{"formula": "AlF3 in the amorphous phase", "case": "reaction Al* + 3 F* + HCl(g) → Al vacancy + AlF2Cl(g) + HF(g) at a top Al atom (originally bonded to 5 F), 1.39 nm^2 surface supercell", "xc": "ωB97M-V//r2SCAN+rVV10", "remark": "r2SCAN+rVV10 missed its lab check on which materials etch; one site of one small amorphous model", "ΔE_rxn per atom removed (overall reaction) [eV]": 4.41}